{"formula": "alpha-quartz SiO2", "sg": "P3221", "case": "Ga on Si's site next to Zr on Si's site, net spin 1 μB at charge 0 and 0 μB at charge -1", "xc": "HISS", "remark": "the pair isn't bound at some charges; from an extrapolated curve; such barriers missed their lab check, and real ones can be far lower", "classical capture barrier from the configuration-coordinate curves (hole capture at charge -1) [eV]": 0.13}